Calculated properties

* non-crystalline InGaZnO4, O atom (of a hydroxyl; neighbours Zn at 1.98 Å (which has 4 O), In at 2.20 Å (6 O), In at 2.46 Å (6 O); H at 0.980 Å; 0.98 Å from the defect) at interstitial H (charge +1; as a hydroxyl; nearest metals Zn at 2.4 Å, In at 2.7 Å, In at 2.9 Å, Zn at 2.9 Å and In at 2.9 Å): DFT-r2SCAN (remark: not checked against measurements; a learned potential made the glass; includes a lasting rearrangement of the glass; without the cell's charged background, about 0.2 eV higher per unit of positive charge; with the core hole its sign may differ) initial-state O 1s binding energy relative to the average for oxygen in the defect-free film 0.91 eV, initial-state O 1s core-level shift (CLS) from the same atom's binding energy in the pristine structure 0.65 eV
* Al2Cl6 adsorbed on α-cristobalite SiO2(101) with 4.9 single silanols per nm², coverage 0.61 per nm², intact: ωB97M-V//r²SCAN+rVV10 (remark: the same calculation in r2SCAN+rVV10 missed its lab check; partly dissociated, with a bond stretched by over 18%; at best metastable, as a reacted form is lower in r2SCAN+rVV10) ΔE_ads (negative means binding) -1.40 eV
* α-Ga2O3, O vacancy, charge state +2, free-carrier scattering neglected, defect concentration 1 × 10²⁰ cm⁻³, directionally averaged: r²SCAN + T-matrix and Boltzmann transport (remark: this method missed its lab check on dopants that give free carriers; the defect's scattering is probably a little low; the change in the bonds probably reaches beyond the atoms calculated; a lower structure may have been missed; this charge state may not be the stable one) κph at 300 K for a 20 nm phonon-boundary scattering length 5.40 W m⁻¹ K⁻¹, κph at 300 K for a 100 nm phonon-boundary scattering length 8.06 W m⁻¹ K⁻¹, κph at 300 K for a 1000 nm phonon-boundary scattering length 11.7 W m⁻¹ K⁻¹
* surface reaction Al(N(CH3)2)3Cl(ads) → Al(N(CH3)2)3(ads) + Cl(ads) on IrAl(110) with mixed Al/Ir termination: rev-vdW-DF2 (remark: this method puts whole depositions too far uphill) ΔE_rxn (species adsorbed separately) -0.12 eV
* RP-type layered perovskite Sr3Ti2O7, (001) film at -3% biaxial strain, space group Ccce, the ideal Ruddlesden-Popper cell's axes a ≤ b, single domain at 0 K and fixed strain: DFT-PBEsol (remark: the same calculation in r2SCAN+rVV10 missed its lab check) directionally averaged static relative permittivity εr 55.7, static out-of-plane permittivity 40.4, εs along a 63.3, static κ along the b axis 63.3, static permittivity parallel to the c axis 40.4
* Cu (Fm-3m), unsupported (111) film with a thickness of 0.62 nm, made, 3 atomic layers thick, top surface covered by an ordered chlorine overlayer at 9 atoms nm⁻²: RPBE on rescaled r²SCAN geometries DOS at EF per conductor atom 0.365 states/(eV atom)
* bare Mo(110) surface, F atom (bonded to 3 Mo of the surface) of reacted HF (split into F (on Mo) and H (on Mo)), surface coverage 0.89 nm⁻²: RPBE ΔSCF on r²SCAN+rVV10 geometries (remark: not checked against measurements; other products may be lower) ΔBE(F 1s) vs. F bonded to H in HF(g) (adsorbate-free surface work function Φ added) -5.28 eV
* R3c-LiNb0.750Ta0.250O3, 180° wall on (11-20), the Y wall, one random arrangement of 220 sites: r²SCAN on r²SCAN+rVV10 geometries (remark: not checked against measurements) wall energy 149 mJ/m², average activation energy per unit wall area for moving a flat domain wall by one step 33 mJ/m²
* aqueous-phase hydrolysis of the Ga-P linkage by water in the GaCl2(H2O)-PH2 cluster representing GaP, pure-water hydrolysis, 3 explicit water molecules added: r²SCAN-D4/SMD//B3LYP-D4 (remark: this method missed its lab check; includes the metal's uptake of water; the metal may hold too few waters) reactant-complex free energy at 25 °C, referenced to the free reactants -11.8 kJ mol⁻¹, Gibbs free energy change from the isolated reactants to the first transition state, which involves hydrogen transfer, at 25 °C 33.8 kJ mol⁻¹, free-energy change at 25 °C from the separated reactants to the intermediate with the bond unbroken and no new group besides water on the metal 6.0 kJ mol⁻¹, G(product complex) − G(separated reactants) at 25 °C -13.6 kJ mol⁻¹
* the gas-phase dissociative ionization e⁻ + TaCl(OH) → Ta(OH)⁺ + Cl + 2 e⁻: B2GP-PLYP-D3(BJ)//ωB97X-D3(BJ) (remark: not checked against measurements; a ground state's spin is unsure) thermodynamic energy threshold E_thr at 0 K 12.03 eV
* O_i in a-In-Ga-Zn-O (In:Ga:Zn = 10:1:1), at a site where it rests at charge 0 as a peroxide ion, with O bonded to In at 2.29 Å, In at 2.37 Å, and O bonded to Zn at 2.07 Å, In at 2.18 Å, In at 2.30 Å, Fermi level at the conduction band minimum, against ½O2: HISS (remark: a learned potential made the glass; not checked against measurements, and a related check on crystals missed; one site in one model) charged-state formation energy (q = 0) 1.10 eV, charged-state formation energy (q = -2) -1.07 eV
* C (P63/mmc), graphitic structure, in tension along [2-1-10], other stresses relaxed: r²SCAN+rVV10 lateral strain normal to both the tensile axis and [0001] at 15% elongation -1.9 %, lateral strain normal to both the tensile axis and [0001] at 17.5% elongation -2.1 %, lateral strain normal to both the tensile axis and [0001] at 18.8% elongation -2.1 %, lateral strain normal to both the tensile axis and [0001] at 19.4% elongation -2.2 %, lateral strain normal to both the tensile axis and [0001] at 20% elongation -2.2 %, lateral strain normal to both the tensile axis and [0001] at 22.5% elongation -2.3 %
* clean gold (111) surface, ordered monolayer of the thiol C2H6S (R-SH → RS* + ½ H2, R = ethyl), molecular coverage 3.92 nm⁻², 2 per periodic cell: BEEF-vdW on rev-vdW-DF2 geometries (remark: this kind of calculation missed its lab check; without the metal adatoms that real thiolates bind; such changes were mostly too negative; without the herringbone reconstruction) work function difference (coated minus uncoated) -1.17 eV
* amorphous Al2O3 on amorphous InGaZnO4, In atom (bonded to 5 O at 2.10 to 2.21 Å; 6.6 Å into the amorphous InGaZnO4 from the interface) in a stack: PBEsol ΔSCF on HSE06 geometries (remark: atoms' shifts narrowly missed their lab check; one small model of the interface) In 3d binding energy shift relative to the average inside the amorphous InGaZnO4 -0.16 eV, initial-state shift ΔEB of the In 3d level relative to its mean in the interior of the amorphous InGaZnO4 -0.17 eV, final-state (relaxation) component of the In 3d chemical shift referenced to the mean peak position inside the amorphous InGaZnO4 0.01 eV
* formation of MoO(SiH2ClO)ClI2 from MoO2I2 and SiH2Cl2 via gas-phase addition: PW6B95-D3(BJ)//ωB97X-D3(BJ) (remark: not checked against measurements) activation enthalpy at 298 K relative to the separated reactants on the singlet surface 59.0 kJ mol⁻¹
* amorphous Ga-Zn-O with Ga:Zn = 2:1, Ga atom (bonded to 4 O; 3.63 Å from the defect) at an O vacancy holding one H (charge -1; as H on metal; the missing O was bonded to 2 Ga and 1 Zn; nearest metals Ga at 1.4 Å, Zn at 1.5 Å, Ga at 2.1 Å, Zn at 3.1 Å and Ga at 3.3 Å): DFT-r2SCAN (remark: such values missed their lab check; a learned potential made the glass; metals trap two of the electrons, and in HSE06 such forms are almost never as stable as charge +1; the sign means little, as η is near 1) ⁷¹Ga quadrupolar coupling constant C_Q 18.8 MHz, quadrupolar asymmetry 0.94
* HCHO(ads) on HfN(100) with Hf/N termination: optB88-vdW//rev-vdW-DF2 (remark: the same calculation in rev-vdW-DF2 missed its lab check on binding energies; the program warned about an electronic state) G_ads (harmonic), 10 Pa, 200 °C -1.28 eV, G_ads (harmonic), 10 Pa, 300 °C -1.03 eV, G_ads (harmonic), 10 Pa, 400 °C -0.77 eV
* interstitial H in amorphous Ga-Zn oxide (Ga:Zn = 1:2), mean over sites: HSE06 (relaxed in HSE06) (remark: a learned potential made the glass; probably too shallow; leaves out levels buried in the valence band, so may be too shallow) occupied Kohn-Sham level of H relative to the CBM, charge state -1 -2.35 eV
* surface-bound SiBr2Cl2 on silicon-terminated tetragonal WSi2(112): optB88-vdW//rev-vdW-DF2 (remark: the same calculation in rev-vdW-DF2 missed its lab check on binding energies) G_ads (harmonic), 10 Pa, 200 °C 0.71 eV, G_ads (harmonic), 10 Pa, 300 °C 0.96 eV, G_ads (harmonic), 10 Pa, 400 °C 1.22 eV
* hydroxylated α-Al2O3(0001), with 15.3 bridging OH per nm², Ti atom (in Cl2Ti; bonded to 2 Cl, and to 3 O of the surface) of the adsorbed product of the step O-H* + O-TiCl3* → (O)2TiCl2* + HCl (earlier: TiCl4 binds at O-H and loses Cl as HCl), coverage 0.73 per nm²: r²SCAN+rVV10 (remark: the product may have lower forms) Ti–Cl bond length 2.31 Å, minimum Ti–O bond distance to the substrate 1.74 Å, longest Ti–O bond length to the surface 2.16 Å, Δz above the uppermost heavy atom of the adsorbate-free surface 1.2 Å
* bare W(110) surface, surface W atom (bonded to 10 W, and to O and C of the adsorbate; 0.1 Å above the adsorbate-free surface's top heavy atom; one of 2 alike) beside reacted Mo(CO)6 (split into C5MoO5 (on W) and CO (on W)), surface coverage 0.88 nm⁻²: r²SCAN ΔSCF on r²SCAN+rVV10 geometries (remark: its lab check passed, but had no case like this; other products may be lower) BE(W 4f7/2) relative to the Fermi edge with single-line experimental calibration 31.58 eV, W 4f7/2 binding energy shift relative to the substrate peak 0.18 eV, initial-state contribution to the W 4f7/2 core-level shift relative to the substrate peak 0.28 eV, W 4f7/2 core-level shift from the substrate line (final-state part only) -0.10 eV
* 4H-SiC (P63mc), hydrogen–vacancy complex (H_i–Va_Si), 4H polytype, charge -3, Cs symmetry, local vibrational mode: the highest of 3 found about its light atoms, mainly a stretch of C-H: RPBE at r²SCAN's lattice (remark: further local modes may be missing) harmonic wavenumber 2889 cm-1
* Cl_i in a-In-Ga-Zn-O (In:Ga:Zn = 2:1:1), site with chloride when q = -1, Cl–In bond lengths 2.58 and 2.65 Å, n-type limit with EF at the CBM, vs. 1/2 Cl2: HSE06 (relaxed in HSE06) (remark: a learned potential made the glass; not checked against measurements; one site in one model) charged-state formation energy (q = -1) -1.65 eV
* the aqueous equilibrium [TaF4(OH)2]⁻ + HF ⇌ [TaF5(OH)]⁻ + H2O: PBE0-D3(BJ)/SMD//B3LYP-D4 with 12 explicit outer waters (remark: not checked against measurements, and ωB97M-V/SMD's mean absolute error on binding constants is 1.8 log units) log K at 25 °C 3.5
* bare Ru(0001), reaction Ru(EtCp)2 → C14H17Ru* + H* (by C-H scission; Ru(EtCp)2 = bis(ethylcyclopentadienyl)ruthenium) at a full inhibitor layer of 1,3-dimethylimidazol-2-ylidene (bound by IMe → C5H7N2* + ½ H2; 3.8 per nm²), 1.57 nm² cell: r²SCAN+rVV10 (remark: not checked against measurements; a higher saddle may lie on the way) apparent activation energy relative to the separated reactants 2.22 eV, activation barrier from the adsorbed state 2.96 eV, increase in TS energy caused by the inhibitor, relative to the uninhibited surface, each at its best site 4.51 eV
* pristine β-Si3N4(0001), C atom (in C3H9Si; bonded to 3 H and Si; C-Si 1.86 Å) of the adsorbed product of the step SiMe3(NMe2) → SiMe3* + NMe2*, surface coverage 0.67 nm⁻²: r²SCAN on r²SCAN+rVV10 geometries (remark: the surface is metastable, as it has a lower form; the product may have lower forms) atoms-in-molecules (AIM) charge on C in the ground state -0.77 e, final-state partial charge on C from Bader analysis, including the charge of the core hole -1.41 e, Bader electron gain ΔN of the adsorbate in response to core ionization (overestimates the transferred charge) 0.16
* splitting of Al(CH3)3* into Al(CH3)2* and CH3* on the aluminum-terminated (001) face of theta-CuAl2 after preadsorption of 21.9 copper atoms per square nanometer, slab area 1.46 × 10⁻¹⁴ cm² per cell: optB88-vdW//rev-vdW-DF2 (remark: the same calculation in rev-vdW-DF2 missed its lab check on clean surfaces' barriers; the layer has a lower arrangement that the search missed; the barrier may be too high, as the path starts above the reactants' lowest state; the surface itself rearranges; counts from the reactant's rearranged layer; the top may be too high, as its layer is in a higher form than the reactant's; the layer is metastable; the top lies below the separated reactants or products) transition-state energy relative to the gas-phase reactant -0.95 eV, TS energy shift, covered minus clean surface, gas-referenced -0.16 eV
* solid Si2H6S (SMILES [SiH3]S[SiH3]), molecular crystal, space group Pbcn, 8 formula units per primitive cell: rev-vdW-DF2 (remark: this method missed its lab check on differences between like compounds; this functional's sublimation energies depend on the pseudopotentials) static sublimation energy without vibrational contributions 57.7 kJ mol⁻¹, subl. enthalpy (298 K) 52.1 kJ mol⁻¹, negative of the intermolecular contribution to the lattice energy (−U_inter) 59.5 kJ mol⁻¹, negative of the intramolecular strain energy in the crystal -1.8 kJ mol⁻¹
* SrTiO3 (perovskite), Cc phase, epitaxially strained in the (110) plane to match SrIrO3: DFT-PBEsol (remark: not checked against measurements) strain energy E_strain relative to the zero-stress cell 7.8 meV per formula unit, average in-plane stress (tensile positive) 2.6 GPa, biaxial strain (positive = tensile) 0.88 %
* a regular O atom near the interface of amorphous HfO2 on amorphous InGaZnO4, 4.0 Å into the amorphous InGaZnO4 from interface 1, total charge +1, reaction: O-H → H on another O, sought towards the channel's middle: HISS (remark: one path at one site in one model; an end point may not be fully relaxed; may include a change elsewhere in the stack; not checked against measurements) energy of the transition state relative to the final state 0.34 eV
* α-AlF3 (R-3c), carbon incorporated on the fluorine sublattice (C_F), optimal growth conditions for doping, C at 0 eV and F at -5.04 eV on a chemical-potential scale where the pure elements are 0: r²SCAN with HSE06 band edges (remark: not checked against measurements) formation energy (charge +1, Fermi level at VBM) 1.44 eV, formation energy (charge 0, Fermi level at VBM) 6.16 eV, formation energy (charge -1, Fermi level at VBM) 12.91 eV, formation energy (charge -2, Fermi level at VBM) 22.35 eV, energy of defect formation with the Fermi level at the gap centre 6.16 eV
* gaseous NbFCl3⁻, anion of: trichlorofluoroniobium: ωB97M-V//ωB97X-D3(BJ) 2S+1 (ground state) 3